Calculated properties

- AlF adsorbed on the Mo (111) facet: rev-vdW-DF2 zero-point energy change on adsorption 0.04 eV, net Bader charge on the adsorbate 0.06 e, work function change on adsorption (one adsorbate per 1.2 nm²) 0.17 eV, highest harmonic wavenumber of the adsorbate 535 cm-1